Computed values

crystal; system; theory; remark; Hf IAO charge (ground state) [e]
HfO2 on GaN(0001); "Hf atom (bonded to 4 O at 2.04 to 2.15 Å and 2 N at 2.37 to 2.41 Å; 3.1 Å from the defect's centre; 0.9 Å into the amorphous HfO2 from the interface at the N face (000-1) of GaN) at an N dangling bond (backed by three Ga) (charge 0; spin moment 1 μB; 1.2 Å into the GaN from the interface at the N face (000-1) of GaN) in a stack"; HSE06; one small model of the interface; 1.58